Calculated properties

Compound	System	Method	Remark	Result
an O vacancy near the interface of Al2O3 on GaN(0001)	4.7 Å into the amorphous Al2O3 from interface 2, the N face, (000-1), of GaN against Al2O3, at a site bonded to 3 Al	r2SCAN	one site in one model; includes a wider rearrangement of the stack; a lower structure may be missing; the same calculation in HSE06 missed its lab check	thermodynamic charge transition level ε(+2/+1) referenced to the GaN valence band maximum 1.96 eV
O vacancy near the interface of SiO2 deposited on the polar faces of GaN	0.7 Å into the amorphous SiO2 from interface 1, the Ga face, (0001), of GaN against SiO2, at a site bonded to 2 Ga + 1 Si	TASK	one site in one model; one charge is only metastable; includes a wider rearrangement of the stack; the same calculation in HSE06 missed its lab check	thermodynamic charge transition level ε(-1/-2) referenced to the GaN valence band maximum 3.60 eV